DFT results

| Compound | Space group | Method | Maximum local moment m<sub>max</sub> [Bohr magnetons] | μ_0M_s [T] |
|---|---|---|---|---|
| KMo<sub>2</sub>Br<sub>7</sub> | Fmm2 | HSE06 | 2.02 | 0.00 |